Calculated properties

TaVSi2As2 (P4mm) / DFT (r2SCAN) / resistivity times mean free path, ρλ (along c) 43.47 10⁻¹⁶ Ω m²
IrSb (P63/mmc), +3.6% uniaxial strain along [1-100] / DFT (PBEsol) / lowest optical phonon at the zone centre (negative if imaginary) 12.09 cm⁻¹
beta1-Ni3Si, +2% uniaxial strain along [110] / rev-vdW-DF2 (remark: without LO-TO splitting) / highest zone-center phonon frequency 323 cm⁻¹
SrBaSeTe (R3m) / DFT (PBEsol) / elastic constant C13 27.90 GPa / elastic constant C33 58.73 GPa / elastic constant C44 31.03 GPa / Poisson's ratio (Hill average) 0.256 / longitudinal speed of sound in a polycrystal 3.654 km/s / transverse speed of sound in a polycrystal 2.094 km/s
Ga3In2Bi5 (I-4m2), +1.6% biaxial strain in the (100) plane / DFT (r2SCAN) / lattice constant c 33.14 Å / density 6.980 g/cm³ / mean distance to the nearest neighbour 2.812 Å / shortest distance from Ga to its first shell of neighbours 2.779 Å / longest distance from Ga to its first shell of neighbours 2.805 Å / strain normal to the (100) plane -1.202 %
MgPt2Ga (P4/mmm) / DFT (r2SCAN) / density of states within about 0.2 eV of the Fermi level 0.217 states/eV per atom / Drude plasma energy (mean over directions) 7.409 eV / Drude plasma energy (in the basal plane) 6.067 eV / Drude plasma energy (along c) 9.543 eV / resistivity times mean free path, ρλ (mean over directions) 11.54 10⁻¹⁶ Ω m² / resistivity times mean free path, ρλ (in the basal plane) 17.22 10⁻¹⁶ Ω m²
B5N2P2As (R3m) / DFT (PBEsol) / lowest optical phonon at the zone centre (negative if imaginary) 132.4 cm⁻¹
LiNbPtCd (F-43m) / PET-OMat-S (machine-learned potential) / bulk modulus 135 GPa
HgP2 (P63/mmc) / HISS+SOC (remark: doubtful: it relaxed to a cell whose proportions differ from the given one's by over 8%) / theoretical smallest direct gap 0.761 eV
LiVTe2 (P63/mmc), +2% biaxial strain in the (0001) plane, other dimensions held / PET-OMAD-S (machine-learned potential) (remark: without LO-TO splitting) / highest zone-center phonon frequency 295 cm⁻¹
MgCd5Se4Te2 (P31m) / DFT (r2SCAN) / lowest optical phonon at the zone centre (negative if imaginary) 33.85 cm⁻¹ / mean lattice thermal conductivity at 300 K 3.412 W/(m K) / lattice thermal conductivity across the c axis at 300 K 3.425 W/(m K) / mean lattice thermal conductivity at 300 K with a single isotope of each element 3.454 W/(m K)
ScAg3As2O8 (C2/m), +1% uniaxial strain along [010] / DFT (r2SCAN) / energy relative to the unstrained cell 0.501 meV/atom / uniaxial stress, positive in tension 1.210 GPa
SrP (P-6m2) / DFT (PBEsol) / theoretical smallest direct gap 0.967 eV
Ca3SnSe4 (P4/mmm) / AM05 / theoretical smallest direct gap 0.470 eV
Cd2Si2P3As (C2) / r²SCAN+D4 / mean electronic relative permittivity 10.01 / long-wavelength refractive index (mean over directions) 3.164
Au2CuPSe4 (I-4) / hybrid DFT (HSE06) / volume 23.0 Å³ per atom